Calculated properties

Mg2Ni2Al (C2/c); r²SCAN; plasma frequency 3.88 eV; r.m.s. Fermi speed 5.09 ×10⁵ m/s; resistivity–mean free path product (ρλ) 18.5 ×10⁻¹⁶ Ω m²; smallest principal plasma frequency 3.15 eV; maximum plasma frequency 4.92 eV; ρλ along the most favorable axis 12.8 ×10⁻¹⁶ Ω m²